[PBEsol+D3(BJ)] wurtzite BeO, +1.6% [0001] uniaxial strain: ΔE vs. the undeformed cell = 2.563 meV per atom, uniaxial stress (tension positive) = 7.275 GPa